{"compound": "zinc-blende GaAs", "space_group": "F-43m", "system": "interstitial Co, charge +1, spin 1, about Td symmetry, nucleus: As with 4 Ga at 2.45 to 2.46 Å, 6.34 Å from the atom with the most spin, mean of 24 alike", "method": "r2SCAN on HSE06 geometries", "eQV_zz/h at the ⁷⁵As nucleus [MHz]": 3.52, "atomic spin population (Voronoi partitioning) [electrons]": 0.002}